First-principles data

PBEsol+D3(BJ) run on hexagonal SrCaMg4 (P6_3mc) (remark: doubtful: it includes the strain energy of another functional's geometry) finished: mixing energy relative to SrMg2 and CaMg2 in the P63/mmc structure = 1.998 meV per atom